Calculated properties

1. H1 Mg1 P1 in C2, #5: r2SCAN with spin–orbit coupling hole-band spin splitting 3 meV, SOC-induced conduction-band spin splitting 0.00 meV
2. Na4TlBr5 in Immm: r2SCAN with spin–orbit coupling hole-band spin splitting 0.00 meV, valence-band linear Rashba/Dresselhaus spin-splitting coefficient 0.00 eV Å, SOC-induced conduction-band spin splitting 0.00 meV, conduction-band spin-splitting coefficient α 0.00 eV Å
3. Cu2 Li2 S4 Ti1 in I-42m, #121: r2SCAN with spin–orbit coupling hole-band spin splitting 0.00 meV, SOC-induced conduction-band spin splitting 0.00 meV
4. C9H9N3O6 in P-1: r2SCAN with spin–orbit coupling hole-band spin splitting 0.00 meV, valence-band linear Rashba/Dresselhaus spin-splitting coefficient 0.00 eV Å, SOC-induced conduction-band spin splitting 0.00 meV, conduction-band spin-splitting coefficient α 0.00 eV Å
5. Br6 K1 Na1 Th1 in P-31c, #163: r2SCAN with spin–orbit coupling hole-band spin splitting 0.00 meV, valence-band linear Rashba/Dresselhaus spin-splitting coefficient 0.00 eV Å, SOC-induced conduction-band spin splitting 0.00 meV, conduction-band spin-splitting coefficient α 0.00 eV Å
6. Bi3 Se6 Y1 in P21/m, #11: r2SCAN with spin–orbit coupling hole-band spin splitting 0.00 meV, valence-band linear Rashba/Dresselhaus spin-splitting coefficient 0.00 eV Å, SOC-induced conduction-band spin splitting 0.00 meV, conduction-band spin-splitting coefficient α 0.00 eV Å
7. In1 Rh2 Sb1 Ta2 in I-42d, #122: r2SCAN with spin–orbit coupling hole-band spin splitting 0.00 meV, valence-band linear Rashba/Dresselhaus spin-splitting coefficient 0.07 eV Å, SOC-induced conduction-band spin splitting 0.00 meV, conduction-band spin-splitting coefficient α 0.10 eV Å
8. Cs1 La1 O3 Pd1 in C2/m, #12: r2SCAN with spin–orbit coupling hole-band spin splitting 0.00 meV, valence-band linear Rashba/Dresselhaus spin-splitting coefficient 0.00 eV Å, SOC-induced conduction-band spin splitting 0.00 meV, conduction-band spin-splitting coefficient α 0.00 eV Å
9. Br6 Cs1 Hg1 Tl1 in P312, #149: r2SCAN with spin–orbit coupling hole-band spin splitting 34 meV, SOC-induced conduction-band spin splitting 0.00 meV
10. K2TlRhBr6 in R-3: r2SCAN with spin–orbit coupling hole-band spin splitting 0.00 meV, valence-band linear Rashba/Dresselhaus spin-splitting coefficient 0.00 eV Å, SOC-induced conduction-band spin splitting 0.00 meV, conduction-band spin-splitting coefficient α 0.00 eV Å
11. Cs1 S8 Sc5 in C2/m, #12: r2SCAN with spin–orbit coupling hole-band spin splitting 0.00 meV, valence-band linear Rashba/Dresselhaus spin-splitting coefficient 0.00 eV Å, SOC-induced conduction-band spin splitting 0.00 meV, conduction-band spin-splitting coefficient α 0.00 eV Å
12. Mg(SCN)2·4H2O in P21/c, #14: r2SCAN with spin–orbit coupling hole-band spin splitting 0.00 meV, valence-band linear Rashba/Dresselhaus spin-splitting coefficient 0.00 eV Å, SOC-induced conduction-band spin splitting 0.00 meV, conduction-band spin-splitting coefficient α 0.00 eV Å
13. Ac1 K1 O3 Pt1 in C2/m, #12: r2SCAN with spin–orbit coupling hole-band spin splitting 0.00 meV, valence-band linear Rashba/Dresselhaus spin-splitting coefficient 0.00 eV Å, SOC-induced conduction-band spin splitting 0.00 meV, conduction-band spin-splitting coefficient α 0.00 eV Å
14. KNaMg2Si4O10F2 in C2/m: r2SCAN with spin–orbit coupling hole-band spin splitting 0.00 meV, valence-band linear Rashba/Dresselhaus spin-splitting coefficient 0.00 eV Å, SOC-induced conduction-band spin splitting 0.00 meV, conduction-band spin-splitting coefficient α 0.00 eV Å
15. Ba4GeP4 in P-43n: r2SCAN with spin–orbit coupling hole-band spin splitting 0.00 meV, SOC-induced conduction-band spin splitting 0.00 meV
16. pyrite-type SnN2: r2SCAN with spin–orbit coupling hole-band spin splitting 0.00 meV, valence-band linear Rashba/Dresselhaus spin-splitting coefficient 0.00 eV Å, SOC-induced conduction-band spin splitting 0.00 meV, conduction-band spin-splitting coefficient α 0.00 eV Å
17. Br8 K4 Na1 Rb3 in R-3m, #166: r2SCAN with spin–orbit coupling hole-band spin splitting 0.00 meV, valence-band linear Rashba/Dresselhaus spin-splitting coefficient 0.00 eV Å, SOC-induced conduction-band spin splitting 0.00 meV, conduction-band spin-splitting coefficient α 0.00 eV Å
18. Cs2InAlSe4 in C2: r2SCAN with spin–orbit coupling hole-band spin splitting 6 meV, SOC-induced conduction-band spin splitting 0.00 meV
19. Cu1 Hf2 Na1 Se5 in Cmcm, #63: r2SCAN with spin–orbit coupling hole-band spin splitting 0.00 meV, valence-band linear Rashba/Dresselhaus spin-splitting coefficient 0.00 eV Å, SOC-induced conduction-band spin splitting 0.00 meV, conduction-band spin-splitting coefficient α 0.00 eV Å
20. H4 O6 Rb2 Te1 in C2/c, #15: r2SCAN with spin–orbit coupling hole-band spin splitting 0.00 meV, valence-band linear Rashba/Dresselhaus spin-splitting coefficient 0.00 eV Å, SOC-induced conduction-band spin splitting 0.00 meV, conduction-band spin-splitting coefficient α 0.00 eV Å
21. O6 Sn3 W1 in C2/c, #15: r2SCAN with spin–orbit coupling hole-band spin splitting 0.00 meV, valence-band linear Rashba/Dresselhaus spin-splitting coefficient 0.00 eV Å, SOC-induced conduction-band spin splitting 0.00 meV, conduction-band spin-splitting coefficient α 0.00 eV Å
22. In3 K3 O8 Pd1 in R-3m, #166: r2SCAN with spin–orbit coupling hole-band spin splitting 0.00 meV, valence-band linear Rashba/Dresselhaus spin-splitting coefficient 0.00 eV Å, SOC-induced conduction-band spin splitting 0.00 meV, conduction-band spin-splitting coefficient α 0.00 eV Å
23. Br4 K3 Rb1 in Cmmm, #65: r2SCAN with spin–orbit coupling hole-band spin splitting 0.00 meV, valence-band linear Rashba/Dresselhaus spin-splitting coefficient 0.00 eV Å, SOC-induced conduction-band spin splitting 0.00 meV, conduction-band spin-splitting coefficient α 0.00 eV Å
24. B4 K1 Li3 O8 in R-3, #148: r2SCAN with spin–orbit coupling hole-band spin splitting 0.00 meV, valence-band linear Rashba/Dresselhaus spin-splitting coefficient 0.00 eV Å, SOC-induced conduction-band spin splitting 0.00 meV, conduction-band spin-splitting coefficient α 0.00 eV Å